First-principles data

BaCu<sub>2</sub>Al in Pmmn
functional: HSE12
calculated electronic band gap: 0.00 eV